Computed values

cubic perovskite CsSrF₃, (210) surface plane, terminated by CsF over SrF₂, from the bulk band edges by r²SCAN => electron affinity -0.34 eV